Calculated properties

At the r2SCAN on HSE06 geometries level, a sulfur–carbon defect pair (S_C–C_i) in diamond (C) (charge +1, spin 1/2, about C1 symmetry, nucleus: C with 4 C at 1.49 to 1.56 Å, 2.22 Å from the atom with the most spin) (remark: in a test radical the isotropic part was over 25% off the all-electron value) shows a ¹³C isotropic hyperfine parameter a_iso of 36.4 MHz and a ¹³C anisotropic hyperfine parameter b (A∥ = a + 2b) of 3.62 MHz.
According to a mean-field microkinetic model on rev-vdW-DF2 (worse than guessing on published processes), thermal ALD Ru on Ru(0001) (precursor Ru(C6H6)(CHD), reactant H2O) (doses: 10 Pa for 2 s then 100 Pa for 10 s, with 5 s purges, chd: 1,3-cyclohexadiene) (remark: this model missed its lab check; the model has no sink for the precursor's carbon, so any that stays limits growth; unlimited, CVD-like growth from an endless supply of gas, with solid C favoured; not yet steady) has a net number of Ru atoms deposited per unit area per cycle at 100 °C of 3.7 atoms/nm².
According to harmonic transition-state theory on r2SCAN+rVV10//rev-vdW-DF2, the reaction Ni(tmeda)Cl2* + Al(CH3)3* → Ni(tmeda)Cl* + Al(CH3)3Cl* on Al-terminated Ni2Al3(10-11) (tmeda: tetramethylethylenediamine) (remark: the same calculation in rev-vdW-DF2 missed its lab check on barriers; only an estimate, as no saddle converged) has a log10 of the forward rate constant in s⁻¹ at 200 °C, per site at unit coverages of 3.4, a log10 of the forward rate constant in s⁻¹ at 300 °C, per site at unit coverages of 5.2, a log10 of the forward rate constant in s⁻¹ at 400 °C, per site at unit coverages of 6.5 and a common logarithm of the rate constant of the back reaction in s⁻¹ per site, at 300 °C and unit coverages of 2.6.
At the LAK on r2SCAN geometries level, an O atom (bonded to 2 In and 2 Zn; 2.59 Å from the defect) at an O vacancy holding one H (charge -1; as H on metal; the missing O was bonded to 1 In, 1 Ga and 1 Zn; nearest metals Ga at 1.7 Å, Zn at 1.7 Å, In at 2.4 Å, Ga at 2.6 Å and In at 2.9 Å) in amorphous InGaZnO4 (a-InGaZnO4) (remark: such values missed their lab check; a learned potential made the glass; it may ionize in a larger cell; metals trap two of the electrons, and in HSE06 such forms are almost never as stable as charge +1) shows an oxygen-17 quadrupolar coupling C_Q of 1.30 MHz.